Computed values

monoclinic HfO2 in P21/c, La on Hf's site next to interstitial H, in its lowest form at each charge / r2SCAN (remark: not checked against measurements) / relaxation volume for q = -2, E$_{F}$ at the VBM: 17.0 Å³ / trace of the relaxation volume tensor for q = -2, E$_{F}$ at the CBM: 15.2 Å³ / formation energy shift per percent of tensile biaxial (001) strain, q = -2, at E$_{F}$ = E$_{V}$: -255 meV/% / formation energy change per unit tensile strain under [100] uniaxial stress, q = -2, E$_{F}$ at the valence band maximum: -133 meV/%
monoclinic ZrO2 in P21/c, La on Zr's site next to Nb on Zr's site, in its lowest form at each charge / DD-r²SCAN (remark: not checked against measurements) / relaxation volume for q = -1, E$_{F}$ at the VBM: 11.2 Å³ / trace of the relaxation volume tensor for q = -1, E$_{F}$ at the CBM: 10.9 Å³
cubic diamond (C), beryllium–hydrogen defect pair (Be$_{\mathrm{C}}$–H$_{\mathrm{i}}$), most stable configuration of each charge state / HSE06 / relaxation volume for q = -1, E$_{F}$ at the VBM: 5.8 Å³ / trace of the relaxation volume tensor for q = -1, E$_{F}$ at the CBM: 4.9 Å³ / min. slope of formation energy vs. (001) biaxial tensile strain across orientational variants of the defect, q = -1, E$_{F}$ = VBM: -319 meV/% / biaxial strain coefficient of the defect formation energy ((001) plane, tensile positive), highest value over all orientations, charge state -1, Fermi energy at the valence-band edge: -257 meV/% / strain derivative of the defect formation energy for uniaxial stress along [110] (tensile strain positive), charge state -1, E$_{F}$ at the VBM, minimum over defect orientations: -172 meV/% / strain coefficient of the formation energy (tension positive) for uniaxial loading along [110] with free lateral relaxation, most positive over orientations, charge -1, Fermi level at E$_{V}$: -95 meV/%
cubic Y2O3 in Ia-3, interstitial Be, in the lowest form on its migration path / r2SCAN (remark: a rival form or path lies close; not checked against measurements) / relaxation volume for q = +2, E$_{F}$ at the VBM: 7.5 Å³ / trace of the relaxation volume tensor for q = +2, E$_{F}$ at the CBM: 16.2 Å³